DFT results

crystal	space group	system	theory	remark	result
wurtzite aluminium nitride	-	vacancy–Si defect pair (V$_\text{N}$–Si$_\text{Al}$), total magnetic moment 1 μB for q = -1 and 0 μB for q = -2, metastable configuration at q = -2	DFT-r2SCAN	one charge is never the lowest (negative U); a lower electronic state was found; such energies were too low in their lab check	vertical photoionization energy (electron release from charge -2) 0.80 eV; vertical emission energy if radiative (hole capture at charge -2) 4.11 eV
4H-carborundum	P6$_{3}$mc, #186	F–C defect pair (F$_\text{C}$–C$_\text{Si}$), on h-site Si and k-site C, then h-site C and h-site Si after taking an electron, spin moment 1 μB for charge -2 and 0 μB for charge -3, metastable state at charge -3	HISS	one charge is never the lowest (negative U); such values missed their lab check	vertical photoionization energy (electron release from charge -3) 0.74 eV; vertical emission energy if radiative (hole capture at charge -3) 2.95 eV
β-Si3N4	P63/m	Al on Si's site next to C on Si's site, net spin 1 μB at charge -2 and 0 μB at charge -3	HISS	the pair isn't bound at some charges; such values missed their lab check	vertical photoionization energy (electron release from charge -3) 3.42 eV; vertical emission energy if radiative (hole capture at charge -3) 3.20 eV
beta-gallium sesquioxide	-	vacancy–N defect pair (V$_\text{O}$–N$_\text{O}$), first O site 3-coordinate by Ga, mean 1.91 Å, second O site 4-coordinate by Ga, mean 2.01 Å, spin-only moments 0 μB (charge +1) and 1 μB (charge 0), charge +1 in a higher-lying local minimum	DD-r2SCAN	one charge is never the lowest (negative U); such values missed their lab check	vertical photoionization energy (electron release from charge 0) 3.30 eV